Task: estimate the HSE result for SrCdOTe (P63mc) (in the SrZnOTe lattice).
Answer: theoretical band gap 2.30 eV